First-principles data

Calculations on self-trapped holes (a peroxide at charge +2) in amorphous In-Ga-Zn oxide (In:Ga:Zn = 1:1:2) (on atoms within a few Å of an O site at the top of the valence band, originally bonded to Zn at 1.83 Å, Zn at 1.91 Å, Zn at 1.92 Å, Fermi level at the conduction band minimum, against the perfect film) with DD-PBE0 (remark: a learned potential made the glass; not checked against measurements, and a related check on crystals missed; a single hole may be bound too weakly; one site in one model) yield a defect formation energy, q = +1 of 2.26 eV. Calculations on interstitial H adjacent to a vacancy on the Zr sublattice in monoclinic ZrO$_2$ (charge -3, atom: Zr with 7 O at 1.95 to 2.38 Å, 3.0 Å from the defect) with r2SCAN ΔSCF (remark: such values missed their lab check, which had only other elements) yield a ΔBE(Zr 3d) vs. defect-free bulk of -0.84 eV, an initial-state term of ΔE$_B$(Zr 3d) (defective minus perfect crystal) of -0.84 eV and a ΔE$_B$(Zr 3d) due to final-state effects (vs. the pristine host) of 0.00 eV. Calculations on alpha-NbPd$_3$ with DFT-r2SCAN (remark: not checked against measurements) yield a product of bulk resistivity and electron mean free path for current along a, with constant mean free path of 11.6 ×10⁻¹⁶ Ω m², a (ρ₀λ)_c, constant mean free path of 19.6 ×10⁻¹⁶ Ω m² and a product of bulk resistivity and electron mean free path, averaged over current directions, with constant mean free path of 13.4 ×10⁻¹⁶ Ω m². With LAK on r2SCAN geometries, we obtain for an O atom (bonded to 2 Ga and 2 Zn; 2.83 Å from the defect) at an O vacancy (charge 0; the missing O was bonded to 1 In and 2 Ga; nearest metals Ga at 1.6 Å, Ga at 1.8 Å, In at 2.3 Å, Zn at 2.9 Å and Zn at 3.0 Å) in amorphous-phase InGaZnO$_4$ (remark: such values missed their lab check; a learned potential made the glass) a ¹⁷O quadrupolar coupling constant C_Q of -3.17 MHz. Calculations on the reaction NH2(surface) + 1/2 Cl2(g) → Cl(surface) + 1/2 N2(g) + H2(g) on AlN(10-10), with one NH2 on each top Al and one H on each top N, after replacing 2.2 NH2 per nm² by Cl (surface unit cell of 0.93 nm²) with r2SCAN+rVV10 (remark: not checked against measurements) yield an avg. reaction energy, zero to current coverage of -1.00 eV. With ωB97X-D3(BJ), we obtain for gaseous Ti(C2H5)Br3 an electric dipole magnitude of 2.22 D. With B3LYP-D4/C-PCM, we obtain for the 3rd TS for Si-Sn cleavage with HF$_2$⁻(aq) as the etching species and the SiH$_2$(OH)-SnH$_3$ cluster standing in for SiGeSn (3 further explicit waters, etchant at 1 mol/L, direct path with no adduct; at this point: H transfer) a Si–Sn distance to the leaving group of 5.341 Å and an unsigned wavenumber of the imaginary mode of 565 cm^-1. With LAK on r2SCAN geometries, we obtain for a Ga atom (bonded to 5 O; 3.97 Å from the defect) at an O vacancy holding two H (charge 0; as two H on metals; the missing O was bonded to 4 Ga; nearest metals Ga at 1.8 Å, Ga at 2.1 Å, Ga at 2.2 Å, Ga at 2.3 Å and Ga at 3.2 Å) in amorphous-phase Ga$_2$O$_3$ (remark: such values missed their lab check; a learned potential made the glass) a C_Q (e²qQ/h) of ⁷¹Ga of 14.8 MHz. Calculations on hydrolytic cleavage of the boron–oxygen bond of the B$_2$O$_3$ model compound B(OH)$_2$-OB(OH)$_2$ facilitated by aqueous H$_3$PO$_4$ (associative pathway, 3 additional explicit waters, etchant concentration 1 mol/L) with B3LYP-D4/C-PCM (remark: this method missed its lab check) yield a G(top) − G(bottom) at 25 °C for the two points that set the ωB97M-V barrier of 37.2 kJ/mol. With HSE06 + transition-state theory with a kT/h prefactor, we obtain for missing O atom near the interface of amorphous HfO$_2$ with amorphous In$_2$O$_3$ (2.4 Å into the amorphous In2O3 from interface 1, total charge +2, reaction: H in the O vacancy + H on a nearby anion → the vacancy + H2) (remark: one path at one site in one model; an end point may not be fully relaxed; may include a change elsewhere in the stack; not checked against measurements) a log10 of the reverse-reaction rate per second with zero-point vibrational energy correction, 125 °C of 9.6 and a log10 of the reverse-reaction rate per second with zero-point vibrational energy correction, 400 °C of 11.2. With DFT-PBEsol, we obtain for the rock-salt TiN Σ17 (334)[1$\bar{1}$0] symmetric tilt grain boundary (remark: not checked against measurements) a grain boundary energy of 2.331 J/m^2. With r2SCAN ΔSCF on HSE06 geometries, we obtain for an O atom (bonded to 3 La at 2.30 to 2.35 Å; 6.3 Å into the amorphous La2O3 from the interface) in a stack of all-amorphous La$_2$O$_3$-on-HfO$_2$ stack (remark: atoms' shifts narrowly missed their lab check; one small model of the interface) a ΔBE(O 1s) vs. the amorphous La$_2$O$_3$ interior mean of -0.22 eV. With rev-vdW-DF2, we obtain for CH$_3$Br* on Mo(111) a ΔZPE of adsorption of -0.01 eV, a net charge of the adsorbed species by Bader analysis of -0.17 e, a Δφ on adsorption at 1.2 nm² per adsorbate of -0.58 eV and a highest adsorbate normal-mode frequency (harmonic approximation) of 3116 cm^-1. Calculations on Al(CH$_3$)$_2$Cl$_2$* → Al(CH$_3$)$_2$Cl* + Cl* on Al/Ni-terminated NiAl(110) with rev-vdW-DF2 (remark: this method puts whole depositions too far uphill) yield a Δ$_r$E for separately adsorbed species of -0.06 eV. Calculations on dissociative ionization of gas-phase Si$_2$HCl$_5$ by electron impact to give Si(SiCl$_3$)Cl$_2$⁺ + H + 2e⁻ (parent molecule: pentachlorodisilane) with CCSD(T)//ωB97X-D3(BJ) (remark: not checked against measurements) yield a minimum energy thermochemically required for the reaction at 0 K of 11.31 eV. With PBEsol on HSE06 geometries, we obtain for interstitial H adjacent to a substitutional C impurity at the Al site in alpha-Al$_2$O$_3$ (space group R$\bar{3}$c, No. 167) (charge +1, spin 1/2, about C1 symmetry, nucleus: O with 1 C at 1.40 Å and 1 Al at 1.99 Å, 1.4 Å from the atom with the most spin) (remark: this charge is never the stable one) an a$_{iso}$(¹⁷O) of -14.2 MHz, a uniaxial hyperfine constant b of the oxygen-17 nucleus (A∥ = a + 2b) of -12.3 MHz, a nuclear quadrupole coupling constant of ¹⁷O of -8.05 MHz and an atomic spin population (Voronoi partitioning) of 0.064 electrons.